{"formula": "AgSbSe2S", "sg": "Cmc2_1, No. 36", "xc": "r2SCAN", "remark": "doubtful: the cell and its end members may not have kept one structure", "energy of mixing from AgSbSe3 and AgSbS3 in the Cmcm structure [meV/atom]": 10.90}